| formula | symmetry | case | theory | softest optical mode frequency at q = 0 (negative if unstable) [cm-1] |
|---|---|---|---|---|
| tetragonal V2RhCo | No. 123 | - | PET-OMat-S (machine-learned potential) | 108.7 |
| orthorhombic Ca2PtAu | No. 38 | +2.4% uniaxial strain parallel to [100] | CHGNet 0.3.0 (machine-learned potential) | 45.44 |